Simulation summary

[r2SCAN+rVV10] Pb6C24ClF11 (P1): net spin moment = 0.00 Bohr magnetons per atom
[DFT (r2SCAN)] Ni-Pt-Al compound NiPtAl4 (R-3m, No. 166): net spin moment = 0.00 Bohr magnetons per atom
[DFT-PBE] LiScNiAl3 (Cmcm): net spin moment = 0.00 Bohr magnetons per atom
[hybrid DFT (HSE06)] radium bismuth tantalum oxide Ra2BiTaO6 (I4/mmm, No. 139): net spin moment = 0.00 Bohr magnetons per atom
[DFT (r2SCAN)] Sc-Tc-Sn compound ScTcSn4 (I4/mcm, No. 140): net spin moment = 0.00 Bohr magnetons per atom
[DFT (r2SCAN)] potassium neodymium iridium oxide K3NdIr2O9 (P6_3/mmc, No. 194) (remark: 4f moments left out): net spin moment = 0.00 Bohr magnetons per atom
[DFT (r2SCAN)] hexagonal hafnium diboride: net spin moment = 0.00 Bohr magnetons per atom
[hybrid DFT (HSE06)] NaMoSi2O6 (C2/c, No. 15): net spin moment = 0.00 Bohr magnetons per atom
[DFT (r2SCAN)] RbNaSn2 (P21/c): net spin moment = 0.00 Bohr magnetons per atom
[optB86b-vdW] Bi2O2S (Pnnm): net spin moment = 0.00 Bohr magnetons per atom
[DFT (r2SCAN)] Y3Mg3BeSi2 (P-62m): net spin moment = 0.06 Bohr magnetons per atom
[r2SCAN+D4] Hg2AuTe2F (P21): net spin moment = 0.00 Bohr magnetons per atom
[DFT (r2SCAN)] thorium cobalt boride ThCo3B2 (P6/mmm, No. 191): net spin moment = 0.00 Bohr magnetons per atom
[DFT (r2SCAN)] titanium zinc antimonide Ti3ZnSb2 (P-4m2, No. 115): net spin moment = 0.00 Bohr magnetons per atom
[r2SCAN+U] actinium cobalt manganese oxide Ac2CoMnO6 (Fm-3m, No. 225): net spin moment = 0.60 Bohr magnetons per atom
[DFT-PBE] chromium manganese carbide CrMn5C2 (Pmn2_1, No. 31): net spin moment = 0.00 Bohr magnetons per atom